DFT results

tetragonal Sn₂CuCo (space group I4̄m2) by r2SCAN => density of states within about 0.2 eV of the Fermi level 0.400 states/eV per atom, mean Fermi velocity 6.204 10⁵ m/s, spin polarisation near the Fermi level -7.93 %, largest spin moment on one atom 1.571 μB
FeIr3 (space group I4/mmm) by PBEsol => density of states within about 0.2 eV of the Fermi level 1.090 states/eV per atom, mean Fermi velocity 3.825 10⁵ m/s, spin polarisation near the Fermi level 6.47 %, largest spin moment on one atom 2.407 μB
Zn2Si (space group Immm) by HSE06 => volume 15.6 Å³/atom
monoclinic V₂ZrS₅Se (space group Cm) by r²SCAN+rVV10 => density 3.974 g/cm³, mean distance to the nearest neighbour 2.390 Å, lattice constant a 13.39 Å, lattice constant b 3.400 Å, lattice constant c 8.350 Å, β of the conventional cell 108.1 °
cubic InCuPdHf (space group F4̄3m), +1.5% equibiaxial strain in (110) by HSE06 => density of states within about 0.2 eV of the Fermi level 0.294 states/eV per atom, mean Fermi velocity 6.113 10⁵ m/s, energy relative to the unstrained cell 5.554 meV/atom, mean in-plane stress, positive in tension 3.389 GPa
tetragonal BeK₂O₂ (space group I4/mmm) by HSE06 => calculated smallest direct gap 4.233 eV
trigonal ZnMgO₂ (space group P3m1), uniaxial strain ε = +3% along [0001] by rigid-ion Morse (force field) => volume 12.0 Å³/atom
rhombohedral Ga₅P₂As₂Sb (space group R3m), +1% equibiaxial strain in (101̄0) by GFN1-xTB (tight binding) => energy relative to the unstrained cell 1.522 meV/atom, mean in-plane stress, positive in tension 1.053 GPa
hexagonal AlTaTiC (space group P6̄m2) by SCAN+rVV10 (remark: doubtful: it includes the strain energy of another functional's geometry) => energy of formation -0.73 eV/atom
trigonal YCa₂S₃ (space group P3̄m1) by SCAN+rVV10 => energy of formation -2.45 eV/atom
monoclinic Al₄Ni₃Nb (space group Pm) by HSE12+SOC => density of states within about 0.2 eV of the Fermi level 0.297 states/eV per atom
ZrTaSnS6 (space group P3m1) by LDA => volume 20.2 Å³/atom
rhombohedral RhIr (space group R3̄m) by LDA => density of states within about 0.2 eV of the Fermi level 1.095 states/eV per atom, mean Fermi velocity 6.315 10⁵ m/s
cubic ZnRu₂W (space group Fm3̄m), external pressure of 2.5 GPa by WC => density of states within about 0.2 eV of the Fermi level 0.155 states/eV per atom, mean Fermi velocity 5.188 10⁵ m/s
Ta4CuNi2 (space group Cmmm) by r2SCAN => lowest optical phonon at the zone centre (negative if imaginary) 92.71 cm⁻¹
monoclinic InAgAu₄ (space group C2/m), uniaxial strain ε = +0.8% along [001] by PBEsol => lowest optical phonon at the zone centre (negative if imaginary) 52.65 cm⁻¹
tetragonal Sn₅C₃Ge₂ (space group I4̄m2) by HISS => volume 19.9 Å³/atom
orthorhombic SnAg₂S₂Te (space group Imm2) by PET-OMat-S (machine-learned potential) (remark: without LO-TO splitting) => top optical phonon 321 cm-1
CsCuCl2 (space group P4/nmm) by LDA => energy of formation -1.37 eV/atom
tetragonal Zn₆MoZr (space group P4/mmm) by PBEsol+SOC => density of states within about 0.2 eV of the Fermi level 0.663 states/eV per atom
Ca2NI (space group P63/mmc) by HISS => calculated smallest direct gap 4.008 eV
trigonal Sn₂Ge₇Si₃ (space group P3m1) by PET-OMat-S (machine-learned potential) => shear modulus (Hill average) 36.73 GPa, Young's modulus (Hill average) 90.28 GPa, elastic constant C11 105.3 GPa, elastic constant C12 33.92 GPa, elastic constant C13 23.69 GPa, elastic constant C33 126.7 GPa
tetragonal BiSr₄TeSBr (space group I4̄m2) by rev-vdW-DF2 => energy of formation -1.75 eV/atom
orthorhombic SnAgZnBaGe (space group Imm2) by PBEsol => density 7.101 g/cm³, mean distance to the nearest neighbour 2.832 Å, lattice constant a 4.570 Å, lattice constant b 4.600 Å, lattice constant c 11.17 Å, mean distance from the Zn site to its 4 nearest neighbours 2.700 Å
trigonal Cu₃CsO₂ (space group P3̄m1) by PBEsol => lowest optical phonon at the zone centre (negative if imaginary) 40.38 cm⁻¹, mean electronic relative permittivity 4.954, mean lattice thermal conductivity at 300 K 1.187 W/(m K), lattice thermal conductivity across the c axis at 300 K 1.575 W/(m K), lattice thermal conductivity along the c axis at 300 K 0.412 W/(m K), mean lattice thermal conductivity at 300 K with a single isotope of each element 1.202 W/(m K)
LiAgAl2Se4 (space group I-4) by HSE06 (remark: without LO-TO splitting) => top optical phonon 370 cm-1
hexagonal VZrC₂ (space group P6₃/mmc) by HSE06 => calculated band gap 0.00 eV
rhombohedral SnMgBr₆ (space group R3̄), -3% equibiaxial strain in (0001) by HISS+SOC => calculated smallest direct gap 2.749 eV, energy relative to the unstrained cell 6.945 meV/atom, mean in-plane stress, positive in tension -1.440 GPa
Ba2SrZrAl2O9 (space group P-3m1) by MACE-MPA-0 (machine-learned potential) => elastic Debye temperature 495.7 K
monoclinic PbCa₂Cl₆ (space group C2/m) by HSE06 => calculated smallest direct gap 4.848 eV
orthorhombic ZrMo₂N (space group Cmmm) by HISS => density of states within about 0.2 eV of the Fermi level 0.484 states/eV per atom, mean Fermi velocity 4.511 10⁵ m/s
tetragonal TiZnCu₂S₄ (space group I4̄2m) by N12 => bulk modulus 84 GPa